First-principles data

triclinic Al4In2O12W (space group P1) by PBE0 (remark: doubtful: it includes the strain energy of another functional's geometry) => mixing energy relative to Al6WO12 and In6WO12 in the R-3 structure 37.88 meV/atom